Calculated properties

VF$_4$ in P2$_1$/c, spins ferromagnetic by TPSSh => net magnetic moment 0.20 μB/atom
CrZn in P4/nmm, spins up-down-up-down by HSE06 => net magnetic moment 0.00 μB/atom
NbCo$_3$Ni$_2$ in P4/mmm by MS2 => net magnetic moment 0.97 μB/atom
CdCrF$_6$ in R$\bar{3}$, on the lattice of CdMoF6 by LDA => net magnetic moment 0.25 μB/atom
USn in R$\bar{3}$m by WC => net magnetic moment 0.99 μB/atom
Mn$_2$FeCo$_4$Ni$_5$ in Pmm2 by r²SCAN => net magnetic moment 1.66 μB/atom
MnPdPtO$_6$ in P$\bar{3}$1c, spins ferromagnetic by SCAN+rVV10 => net magnetic moment 0.33 μB/atom
μ-Nb$_6$Co$_7$ in R$\bar{3}$m, at 20 GPa by PBEsol (remark: doubtful: two programs disagree under PBEsol) => net magnetic moment 0.00 μB/atom
Co8Pt in I4/mmm, -0.5% uniaxial strain along [110] by PBEsol => net magnetic moment 1.50 μB/atom
CrCu$_5$ in Cm by HSEsol => net magnetic moment 0.00 μB/atom
IrCo$_2$PdGa$_4$ in R$\bar{3}$m by HSE06 => net magnetic moment 0.36 μB/atom
C4H12Br4FeAs in F-43m, +1.5% shear strain between [001] and [110] by HSE06+D3 => net magnetic moment 0.23 μB/atom